Computed values

formula, symmetry, system, method, result, observed
Al2 Cd1 S4, "Fd-3m, #227", on the lattice of ZnAl2S4, PBEsol, mean distance to the nearest neighbour 2.370 Å; mean distance from the Cd site to its 4 nearest neighbours 2.395 Å, -
Al1 Ga1 N3 Sc1, "P3m1, #156", +5.4% shear strain between [1-100] and [11-20], PBE, mean distance to the nearest neighbour 2.088 Å; shortest distance from Sc to its first shell of neighbours 2.187 Å; longest distance from Sc to its first shell of neighbours 2.223 Å, -
InGaAlAs3, P3m1, on the lattice of InGaAlSb3, PBE, mean distance to the nearest neighbour 2.704 Å; mean distance from the As site to its 4 nearest neighbours 2.757 Å, -
Hf1 Se2, -, freestanding sheet, r2SCAN, mean distance to the nearest neighbour 2.670 Å; height between the outermost atoms 3.096 Å; lattice constant a 3.768 Å; mean distance from the Hf site to its 6 nearest neighbours 2.670 Å, -
Mg3 S2 Se5 Zn4, "R3m, #160", +3.38% shear strain between [1-100] and [0001], PBE, mean distance to the nearest neighbour 2.466 Å; shortest distance from Se to its first shell of neighbours 2.478 Å; longest distance from Se to its first shell of neighbours 2.598 Å, -
Ge3 Ni3 Pt1 Si1, "Pm, #6", "-3.6% biaxial strain in the (001) plane, other dimensions held", PBEsol, mean distance to the nearest neighbour 2.301 Å; shortest distance from Pt to its first shell of neighbours 2.317 Å; longest distance from Pt to its first shell of neighbours 2.741 Å, -
cubic perovskite PbZrO3, -, -, PBE, mean distance to the nearest neighbour 2.268 Å; lattice constant a 4.189 Å; mean distance from the Zr site to its 6 nearest neighbours 2.094 Å, "a = 4.16 Å (cubic perovskite, paraelectric, 523 K)"
Cr1 Fe1 Pd1 Pt1, "Pmm2, #25", +2.25% shear strain between [001] and [010], PBEsol, mean distance to the nearest neighbour 2.633 Å; shortest distance from Fe to its first shell of neighbours 2.632 Å; longest distance from Fe to its first shell of neighbours 2.698 Å, -
Ca1 O6 Pb1 Ru2, "I-42m, #121", on the lattice of SrPbRu2O6, PBE, mean distance to the nearest neighbour 2.121 Å; mean distance from the Ca site to its 12 nearest neighbours 2.818 Å, -
Ti3AlN4, C2/m, on the lattice of Sc3AlN4, PBE, mean distance to the nearest neighbour 2.162 Å; mean distance from the Ti site to its 6 nearest neighbours 2.233 Å, -
In1 O3 Sc1, "P6_3/mmc, #194", on the lattice of InGaO3, PBEsol, mean distance to the nearest neighbour 2.011 Å; mean distance from the Sc site to its 5 nearest neighbours 1.963 Å, -
IrNi2Cu2, R-3m, on the lattice of CoNi2Cu2, PBEsol, mean distance to the nearest neighbour 2.444 Å; mean distance from the Ir site to its 12 nearest neighbours 2.501 Å, -
Hf1 Pb1 Se2 Te2, -, "freestanding sheet, on the lattice of HfSnSe2Te2", PBE, mean distance to the nearest neighbour 2.762 Å; height between the outermost atoms 3.681 Å; mean distance from the Pb site to its 6 nearest neighbours 3.068 Å, -
tetragonal rutile SnO2, -, "+1.5% uniaxial strain along [100], other dimensions held", PBEsol, mean distance to the nearest neighbour 2.072 Å; shortest distance from O to its first shell of neighbours 2.072 Å; longest distance from O to its first shell of neighbours 2.079 Å, -
L12 FeNi3, "Pm-3m, #221", "+1.5% uniaxial strain along [001], other dimensions held", PBEsol, mean distance to the nearest neighbour 2.466 Å; shortest distance from Fe to its first shell of neighbours 2.466 Å; longest distance from Fe to its first shell of neighbours 2.485 Å, -
Pb2 Se4 Si1, "P2_1/c, #14", "+1.5% biaxial strain in the (001) plane, other dimensions held", PBEsol, mean distance to the nearest neighbour 2.467 Å; shortest distance from Se to its first shell of neighbours 2.284 Å; longest distance from Se to its first shell of neighbours 2.297 Å, -
Cu6 Pb1 Sb1, "P4/mmm, #123", on the lattice of Ni6PbSb, PBE, mean distance to the nearest neighbour 2.644 Å; mean distance from the Cu site to its 12 nearest neighbours 2.667 Å, -
O5 W2, "Pmmn, #59", on the lattice of Cr2O5, rev-vdW-DF2, mean distance to the nearest neighbour 1.819 Å; mean distance from the W site to its 5 nearest neighbours 1.910 Å, -
Cd2 O6 Si1 Zr1, "Fm-3m, #225", on the lattice of Cd2TiSiO6, PBEsol, mean distance to the nearest neighbour 1.923 Å; mean distance from the Zr site to its 6 nearest neighbours 1.984 Å, -
ZrSi4C5, R3m, on the lattice of GeSi4C5, PBE, mean distance to the nearest neighbour 1.874 Å; mean distance from the Zr site to its 4 nearest neighbours 2.080 Å, -
Ge1 H2, "P4_32_12, #96", +3.38% shear strain between [100] and [001], rev-vdW-DF2, mean distance to the nearest neighbour 1.667 Å; shortest distance from H to its first shell of neighbours 1.665 Å; longest distance from H to its first shell of neighbours 1.671 Å, -
Sb4Ga2Se6Te3, -, "sheet, +4% biaxial strain in its plane", PBE, mean distance to the nearest neighbour 2.667 Å; height between the outermost atoms 7.951 Å; shortest distance from Se to its first shell of neighbours 2.449 Å; longest distance from Se to its first shell of neighbours 2.884 Å, -
N2 Nb1 Ru1, "R-3m, #166", on the lattice of CrNbN2, LDA, mean distance to the nearest neighbour 2.077 Å; mean distance from the Ru site to its 6 nearest neighbours 2.057 Å, -
Al1 In2 O6 Sc1, "Cm, #8", "+2% biaxial strain in the (010) plane, other dimensions held", LDA, mean distance to the nearest neighbour 1.989 Å; shortest distance from Sc to its first shell of neighbours 1.950 Å; longest distance from Sc to its first shell of neighbours 2.208 Å, -